Simulation summary

compound	symmetry	system	theory	result
PtIn2	-	(101) film, about 11 Å thick	DFT-PBEsol	calculated energy band gap 0.0 eV
Ti2TaMo2	R-3m	-	HISS+SOC	electronic density of states near the Fermi level (within about 0.2 eV) 0.672 states/eV per atom